Simulation summary

[an optimally tuned hybrid (PBE-based, with a spin-orbit correction)] Tl2CuVSe4 (C2): theoretical band gap indirectness (E_dir − Eg) from the optimally tuned hybrid = 0.43 eV
[an optimally tuned hybrid (PBE-based, with a spin-orbit correction)] CsCuWTe4 (I-4): theoretical band gap indirectness (E_dir − Eg) from the optimally tuned hybrid = 0.36 eV
[an optimally tuned hybrid (PBE-based, with a spin-orbit correction)] LiSrSb (Pnma): theoretical band gap indirectness (E_dir − Eg) from the optimally tuned hybrid = 0.00 eV
[an optimally tuned hybrid (PBE-based, with a spin-orbit correction)] Ba4SrO5 (I4/m): theoretical band gap indirectness (E_dir − Eg) from the optimally tuned hybrid = 0.00 eV
[an optimally tuned hybrid (PBE-based, with a spin-orbit correction)] GeSi2Te4SeS (I2_12_12_1): theoretical band gap indirectness (E_dir − Eg) from the optimally tuned hybrid = 0.09 eV
[an optimally tuned hybrid (PBE-based)] CaB4O7 (Pmn2_1): theoretical band gap indirectness (E_dir − Eg) from the optimally tuned hybrid = 0.34 eV, optimally tuned short-range exact-exchange fraction = 36.0 %, WF spread Ω for the orbital used to tune the hybrid = 0.82 Å²
[an optimally tuned hybrid (PBE-based, with a spin-orbit correction)] Rb2O2 (Immm): theoretical band gap indirectness (E_dir − Eg) from the optimally tuned hybrid = 0.08 eV
[an optimally tuned hybrid (PBE-based, with a spin-orbit correction)] Hf3SiS8 (C2/m): theoretical band gap indirectness (E_dir − Eg) from the optimally tuned hybrid = 0.00 eV
[an optimally tuned hybrid (PBE-based, with a spin-orbit correction)] thortveitite-type In2Ge2O7 (C2/m): theoretical band gap indirectness (E_dir − Eg) from the optimally tuned hybrid = 0.04 eV
[an optimally tuned hybrid (PBE-based)] α-NaAlO2 (R-3m): theoretical band gap indirectness (E_dir − Eg) from the optimally tuned hybrid = 0.00 eV, optimally tuned short-range exact-exchange fraction = 35.4 %, WF spread Ω for the orbital used to tune the hybrid = 0.87 Å²
[an optimally tuned hybrid (PBE-based, with a spin-orbit correction)] cation-ordered wurtzite Zn3WN4: theoretical band gap indirectness (E_dir − Eg) from the optimally tuned hybrid = 0.20 eV
[an optimally tuned hybrid (PBE-based, with a spin-orbit correction)] Sr2CuAsTe (P6_3/mmc): theoretical band gap indirectness (E_dir − Eg) from the optimally tuned hybrid = 0.30 eV
[an optimally tuned hybrid (PBE-based)] TbMgAlTe4 (Pnma) (remark: 4f levels left out): theoretical band gap indirectness (E_dir − Eg) from the optimally tuned hybrid = 0.00 eV, optimally tuned short-range exact-exchange fraction = 38.5 %, WF spread Ω for the orbital used to tune the hybrid = 3.07 Å²
[an optimally tuned hybrid (PBE-based, with a spin-orbit correction)] BaBi2O6 (P-31m): theoretical band gap indirectness (E_dir − Eg) from the optimally tuned hybrid = 0.03 eV
[an optimally tuned hybrid (PBE-based)] Na2CaP2O7 (P-1): theoretical band gap indirectness (E_dir − Eg) from the optimally tuned hybrid = 0.05 eV, optimally tuned short-range exact-exchange fraction = 37.4 %, WF spread Ω for the orbital used to tune the hybrid = 0.93 Å²
[an optimally tuned hybrid (PBE-based, with a spin-orbit correction)] Ba6In2O8(O2) (I4/m): theoretical band gap indirectness (E_dir − Eg) from the optimally tuned hybrid = 0.00 eV
[an optimally tuned hybrid (PBE-based, with a spin-orbit correction)] K2BiS2 (P-1): theoretical band gap indirectness (E_dir − Eg) from the optimally tuned hybrid = 0.03 eV
[an optimally tuned hybrid (PBE-based, with a spin-orbit correction)] As4S3 (R3m): theoretical band gap indirectness (E_dir − Eg) from the optimally tuned hybrid = 0.45 eV
[an optimally tuned hybrid (PBE-based, with a spin-orbit correction)] Ba3In4O9 (R32): theoretical band gap indirectness (E_dir − Eg) from the optimally tuned hybrid = 0.00 eV
[an optimally tuned hybrid (PBE-based, with a spin-orbit correction)] YCuSe2 (P3m1): theoretical band gap indirectness (E_dir − Eg) from the optimally tuned hybrid = 0.56 eV
[an optimally tuned hybrid (PBE-based, with a spin-orbit correction)] Ca2CuAlO3S (P4/nmm): theoretical band gap indirectness (E_dir − Eg) from the optimally tuned hybrid = 0.00 eV
[an optimally tuned hybrid (PBE-based, with a spin-orbit correction)] Ba3Sr3Be2O8 (P-6): theoretical band gap indirectness (E_dir − Eg) from the optimally tuned hybrid = 0.09 eV
[an optimally tuned hybrid (PBE-based, with a spin-orbit correction)] WAs2S2 (Pc): theoretical band gap indirectness (E_dir − Eg) from the optimally tuned hybrid = 0.06 eV
[an optimally tuned hybrid (PBE-based, with a spin-orbit correction)] Zr3SiO8 (I-42m): theoretical band gap indirectness (E_dir − Eg) from the optimally tuned hybrid = 0.20 eV
[an optimally tuned hybrid (PBE-based, with a spin-orbit correction)] RbLuO2 (R-3m): theoretical band gap indirectness (E_dir − Eg) from the optimally tuned hybrid = 0.12 eV
[an optimally tuned hybrid (PBE-based, with a spin-orbit correction)] RaHgTe2 (I4/mcm): theoretical band gap indirectness (E_dir − Eg) from the optimally tuned hybrid = 0.15 eV
[an optimally tuned hybrid (PBE-based, with a spin-orbit correction)] Sr2B5O9(OH)·H2O (P1): theoretical band gap indirectness (E_dir − Eg) from the optimally tuned hybrid = 0.05 eV
[an optimally tuned hybrid (PBE-based, with a spin-orbit correction)] rock-salt SrO (Fm-3m): theoretical band gap indirectness (E_dir − Eg) from the optimally tuned hybrid = 0.08 eV
[an optimally tuned hybrid (PBE-based, with a spin-orbit correction)] α-LiGaO2: theoretical band gap indirectness (E_dir − Eg) from the optimally tuned hybrid = 0.19 eV
[an optimally tuned hybrid (PBE-based, with a spin-orbit correction)] MgGa3SnP5 (P1): theoretical band gap indirectness (E_dir − Eg) from the optimally tuned hybrid = 0.00 eV
[an optimally tuned hybrid (PBE-based, with a spin-orbit correction)] Y5Bi2InS12 (C2/c): theoretical band gap indirectness (E_dir − Eg) from the optimally tuned hybrid = 0.00 eV
[an optimally tuned hybrid (PBE-based, with a spin-orbit correction)] Ta2O5 (I4_1/amd): theoretical band gap indirectness (E_dir − Eg) from the optimally tuned hybrid = 0.44 eV